Calculated properties

compound	symmetry	case	method	remark	result
a-InGaZnO4 (cooling rate 270 K/ps)	-	Zn atom (with a share of the trapped electrons; neighbours O at 2.02, 2.05 and 2.08 Å; nearest metal Ga at 2.53 Å; 1.82 Å from the defect) at an O vacancy (charge 0; the missing O was bonded to 1 In, 1 Ga and 2 Zn; nearest metals Ga at 1.5 Å, Zn at 1.8 Å, In at 2.3 Å, Zn at 2.6 Å and Ga at 3.4 Å)	HSE06 on r²SCAN geometries	such values missed their lab check; a learned potential made the glass; the structure isn't a minimum in HSE06; includes a lasting rearrangement of the glass; the sign means little, as η is near 1	quadrupole coupling C_Q of ⁶⁷Zn -13.0 MHz; field-gradient asymmetry η 0.93
aqueous oxidation of the Si-Si bond of SiH(OH)-SiH2 in the ring SiH(OH)(SiH2)3 (a cluster model of amorphous silicon) by peracetic acid	-	3 extra explicit H2O, [etchant] = 1 M, multistep oxidation pathway	PBE0-D3(BJ)/SMD//B3LYP-D4	this method missed its lab check; the change with temperature is unreliable	log10 of the Eyring rate per bond in s⁻¹ (80 °C, 1 mol/L of etchant) 1.6
cubic copper	Fm-3m	step along [1-10] on the (110) surface, no reconstruction, monolayer-high, from the (3 3 -1) vicinal surface with 5.3 Å wide terraces	PBEsol	-	lowering of the step energy by relaxation (per period) -3 meV; number of missing neighbours per period (within 3.03 Å, beyond the terraces') 0.0; step period 2.52 Å; step height 1.26 Å
sublimation In2(CH2SiMe3)4(OSiMe3)2(s) → In2(CH2SiMe3)4(OSiMe3)2(g) (CH2SiMe3 has SMILES C[Si](C)(C)[CH2-])	-	molecular crystal, space group P-1, Z = 2 in the primitive cell	r²SCAN-D4//rev-vdW-DF2	the same calculation in rev-vdW-DF2 missed its lab check on differences between like compounds	static sublimation energy (no vibrations) 138.3 kJ/mol; sublimation enthalpy at 298 K (estimated as the static energy minus 2RT) 133.3 kJ/mol; D4 dispersion part of the static sublimation energy 108.3 kJ/mol